With DD-RSH-CAM, we obtain for Fe on Nd's site in NdOCl (P4/nmm) (remark: further charges may be stable; 4f levels left out) a (-1/+1) CTL above the VBM of 2.31 eV and a (-1/+1) CTL below the CBM of 4.93 eV.

Calculations on Cl_O in Bi3InO6 (R-3) (18f site, fractional coordinates 0.06, 0.2, 0.39) with HSE yield a (-1/+1) CTL above the VBM of 2.56 eV and a (-1/+1) CTL below the CBM of 0.82 eV.

Calculations on Ge on As's site in ZnAs2 (P21/c) (site 4e at 0.39 0.58 0.72) with HSE yield a (-1/0) CTL above the VBM of 0.03 eV and a (-1/0) CTL below the CBM of 0.88 eV.

With HSE, we obtain for Fe_Ga in ordered In0.125Ga0.875As (F-43m) (at (x, y, z) = (0.0, 0.25, 0.25), Wyckoff 24g) a (-1/0) CTL above the VBM of 0.37 eV and a (-1/0) CTL below the CBM of 0.68 eV.

With r2SCAN with HSE06 band edges, we obtain for La_Ca in CaAgSb (Pnma) (remark: further charges may be stable) a (0/+1) CTL above the VBM of 0.40 eV and a (0/+1) CTL below the CBM of 0.02 eV.

With HSE, we obtain for Sr_Hf-Si_Hf in monoclinic hafnium(IV) oxide (P2_1/c) (remark: the host may rearrange around Si_Hf–Sr_Hf(0)) a (-2/0) CTL above the VBM of 1.63 eV and a (-2/0) CTL below the CBM of 4.06 eV.

Calculations on N_O in cuprite (red copper oxide) with r²SCAN yield a (-1/0) CTL above the VBM of 0.25 eV.

Calculations on Ga_Al-Be_Al in 2H-aluminium nitride with HSE yield a (-1/0) CTL above the VBM of 1.00 eV and a (-1/0) CTL below the CBM of 4.60 eV.

With r2SCAN with HSE06 band edges, we obtain for Ti_Ta in GeTa2O6 (Cc) (4a site at (0.16, 0.25, 0.37)) a (-1/0) CTL above the VBM of 0.94 eV, a (-1/0) CTL below the CBM of 2.36 eV, a (-2/-1) CTL above the VBM of 2.78 eV and a (-2/-1) CTL below the CBM of 0.52 eV.

With HSE, we obtain for Co on C's site in 4H-SiC (P63mc) (site 2a at 0 0 0.19) a (+1/+2) CTL above the VBM of 0.74 eV, a (+1/+2) CTL below the CBM of 2.41 eV, a (0/+1) CTL above the VBM of 2.29 eV, a (0/+1) CTL below the CBM of 0.85 eV, a (-1/0) CTL above the VBM of 2.51 eV and a (-1/0) CTL below the CBM of 0.63 eV.

With r2SCAN+rVV10 with HSE06 band edges, we obtain for Cl_i in beta-thorium chloride a (-1/+1) CTL above the VBM of 1.09 eV and a (-1/+1) CTL below the CBM of 4.22 eV.

Calculations on Vac_Lu in fergusonite lutetium orthoniobate with HSE yield a (-3/-1) CTL above the VBM of 1.42 eV and a (-3/-1) CTL below the CBM of 3.81 eV.